Simulation summary

When a (102)-oriented surface of AlBN2 in I-42d is calculated with DFT-r2SCAN, the specific surface energy is 2.10 J/m2.

When a (001)-oriented surface of Ag2ZnTiSe4 in I-42m is calculated with DFT-r2SCAN, the specific surface energy is 0.27 J/m2.

We ran DFT-r2SCAN on a (0001)-oriented surface of Y7ZrW4N16 in R-3m and found that its specific surface energy is 1.39 J/m2.

When a (110)-oriented surface of YHfZr4GeNbO16 in P-42m is calculated with DFT-r2SCAN, the specific surface energy is 1.98 J/m2.

We ran r2SCAN+rVV10 on a (001)-oriented surface of GeIr2S3 in P21 and found that its specific surface energy is 1.55 J/m2.

We ran DFT-r2SCAN on a (110)-oriented surface of Si4ON4 in Pmc21 and found that its specific surface energy is 2.07 J/m2.

We ran DFT-r2SCAN on the (101) surface of NaMgCl3 in Pnma and found that its specific surface energy is 0.30 J/m2.

When a (105)-oriented surface of Fe4RuSi5 in P4/mmm (without spin polarization) is calculated with DFT-r2SCAN, the specific surface energy is 1.77 J/m2.

We ran DFT-r2SCAN on a (101)-oriented surface of Sc3Ru4Sn in P4/mmm and found that its specific surface energy is 2.07 J/m2.

We ran r2SCAN+rVV10 on a (102)-oriented surface of K3TeSe2Cl in Amm2 (remark: may be polar) and found that its specific surface energy is 0.32 J/m2.

We ran r2SCAN+rVV10 on a (101)-oriented surface of Cu2In2Te3S in C2 and found that its specific surface energy is 0.51 J/m2.

We ran r2SCAN+U on a (1-20)-oriented surface of Mg8Ni3Mn2O13 in P1 and found that its specific surface energy is 1.03 J/m2.

We ran r2SCAN+D4 on a (001)-oriented surface of orthorhombic germanium monosulfide in Pnma and found that its specific surface energy is 0.33 J/m2.

We ran r2SCAN+rVV10 on a (1-10)-oriented surface of (NO)(B2F7) in P1 and found that its specific surface energy is 0.20 J/m2.

We ran DFT-r2SCAN on a (110)-oriented surface of Mg6GeN2Se in Fm-3m and found that its specific surface energy is 1.08 J/m2.

We ran DFT-r2SCAN on a (10-11)-oriented surface of Sc2Ru3In in P-3m1 and found that its specific surface energy is 1.95 J/m2.

When the (01-15) surface of Ti8C5 in R-3m is calculated with DFT-r2SCAN, the specific surface energy is 2.60 J/m2.

We ran DFT-r2SCAN on the (100) surface of Mo2B in Fddd and found that its specific surface energy is 3.18 J/m2.

We ran DFT-r2SCAN on a (321)-oriented surface of La4Sn3 in I-43d and found that its specific surface energy is 0.93 J/m2.

When a (112)-oriented surface of In14O15 in Cm is calculated with DFT-r2SCAN, the specific surface energy is 0.66 J/m2.

We ran DFT-r2SCAN on a (210)-oriented surface of Sn13O24 in P42/m (remark: may be polar) and found that its specific surface energy is 1.31 J/m2.

We ran DFT-r2SCAN on a (031)-oriented surface of GdTaO3 in Amm2 (remark: may be polar) and found that its specific surface energy is 1.55 J/m2.

We ran DFT-r2SCAN on a (10-12)-oriented surface of scandium monosulfide (ScS) in P63/mmc and found that its specific surface energy is 1.11 J/m2.

When the (10-11) surface of ZrAg2 in P6/mmm is calculated with DFT-r2SCAN, the specific surface energy is 1.41 J/m2.

We ran DFT-r2SCAN on a (10-1)-oriented surface of actinium oxide (Ac2O3) in C2/m and found that its specific surface energy is 0.76 J/m2.

When a (331)-oriented surface of Be4TeSe3 in P-43m is calculated with r2SCAN+rVV10, the specific surface energy is 0.83 J/m2.

When a (010)-oriented surface of CsSnBi in Cmc21 is calculated with DFT-r2SCAN, the specific surface energy is 0.21 J/m2.

When a (120)-oriented surface of magnesium silicon nitride (MgSiN2) in Pmc21 is calculated with DFT-r2SCAN, the specific surface energy is 1.80 J/m2.

We ran DFT-r2SCAN on a (40-3)-oriented surface of MgGa6Al5Nb3O24 in Cm (remark: may be polar) and found that its specific surface energy is 1.15 J/m2.

We ran DFT-r2SCAN on a (115)-oriented surface of CaIn4Pb5 in P4/mmm and found that its specific surface energy is 0.38 J/m2.

When a (011)-oriented surface of Sr2CdBi2 in Cmc21 is calculated with r2SCAN+rVV10, the specific surface energy is 0.65 J/m2.

When a (0001)-oriented surface of CsLaCd2Te2S2 in R-3m is calculated with r2SCAN+rVV10 (remark: may be polar), the specific surface energy is 0.88 J/m2.